DFT results

Compound; Space group; System; Theory; Theoretical widest gap near the Fermi level [eV]; Theoretical gap between filled and empty levels [eV]
monoclinic Mg₃Cd₃Zn₂O₈; No. 12; neutral Cd(Zn), 32-atom cell; DFT (LDA); 0.982; 0.982